Calculated properties

With GGA-PBE, we obtain for monoclinic WMoO6 (space group P2_1/m, no. 11) a shortest Mo–neighbor distance in the first coordination shell of 1.725 Å and a distance from molybdenum to the furthest atom in its first coordination sphere of 1.905 Å. Calculations on monoclinic WMoS2Se2 (space group Cm, no. 8) with PBE+D3(BJ) yield a shortest Mo–neighbor distance in the first coordination shell of 2.404 Å and a distance from molybdenum to the furthest atom in its first coordination sphere of 2.529 Å. Calculations on monoclinic Ti2MoFe (space group P2/m, no. 10) with GGA-PBE yield a shortest Mo–neighbor distance in the first coordination shell of 2.605 Å and a distance from molybdenum to the furthest atom in its first coordination sphere of 3.097 Å. With rVV10, we obtain for monoclinic WMoTe4 (space group Pm, no. 6) a shortest Mo–neighbor distance in the first coordination shell of 2.740 Å and a distance from molybdenum to the furthest atom in its first coordination sphere of 2.907 Å. Calculations on monoclinic WMoSeTe3 (space group Pm, no. 6) with PBE+D3(BJ) yield a shortest Mo–neighbor distance in the first coordination shell of 2.619 Å and a distance from molybdenum to the furthest atom in its first coordination sphere of 2.951 Å. With GGA-PBEsol, we obtain for monoclinic HfMoO5 (space group C2/m, no. 12) a shortest Mo–neighbor distance in the first coordination shell of 1.774 Å and a distance from molybdenum to the furthest atom in its first coordination sphere of 2.012 Å. With PBE+D3(BJ), we obtain for monoclinic SnMoS4 (space group P2_1/m, no. 11) a shortest Mo–neighbor distance in the first coordination shell of 2.398 Å and a distance from molybdenum to the furthest atom in its first coordination sphere of 2.928 Å. Calculations on monoclinic W2MoGeSi5 (space group Cm, no. 8) with GGA-PBE yield a shortest Mo–neighbor distance in the first coordination shell of 2.612 Å and a distance from molybdenum to the furthest atom in its first coordination sphere of 2.700 Å. Calculations on W2MoSi6 (space group C2/m) with GGA-PBE yield a shortest Mo–neighbor distance in the first coordination shell of 2.621 Å and a distance from molybdenum to the furthest atom in its first coordination sphere of 2.635 Å. With PBE+D3(BJ), we obtain for monoclinic MoSSe (space group Cm, no. 8) a shortest Mo–neighbor distance in the first coordination shell of 2.393 Å and a distance from molybdenum to the furthest atom in its first coordination sphere of 2.531 Å. With GGA-PBEsol, we obtain for NbWMo2 (space group Pm) a shortest Mo–neighbor distance in the first coordination shell of 2.726 Å and a distance from molybdenum to the furthest atom in its first coordination sphere of 2.759 Å. Calculations on monoclinic Nb2WMo2 (space group C2/m, no. 12) with GGA-PBEsol yield a shortest Mo–neighbor distance in the first coordination shell of 2.687 Å and a distance from molybdenum to the furthest atom in its first coordination sphere of 3.243 Å. Calculations on monoclinic TaNbMo4P6 (space group Cm, no. 8) with r²SCAN yield a shortest Mo–neighbor distance in the first coordination shell of 2.453 Å and a distance from molybdenum to the furthest atom in its first coordination sphere of 2.493 Å. With r²SCAN, we obtain for WMo3N4 (space group P2/m) a shortest Mo–neighbor distance in the first coordination shell of 2.166 Å and a distance from molybdenum to the furthest atom in its first coordination sphere of 2.192 Å. Calculations on monoclinic ZrMoO4 (space group P2_1, no. 4) with GGA-PBEsol yield a shortest Mo–neighbor distance in the first coordination shell of 1.977 Å and a distance from molybdenum to the furthest atom in its first coordination sphere of 2.163 Å.